{"compound": "InMg3Sr8Ba4", "space_group": "#107", "method": "HISS+SOC", "remark": "doubtful: it includes the strain energy of another functional's geometry", "energy of mixing from BaSr2Mg and BaSr2In in the P4mm structure [meV/atom]": -6.121}
{"compound": "In3MgSr8Ba4", "space_group": "#107", "method": "LDA", "remark": "doubtful: it includes the strain energy of another functional's geometry", "energy of mixing from BaSr2Mg and BaSr2In in the P4mm structure [meV/atom]": -6.774}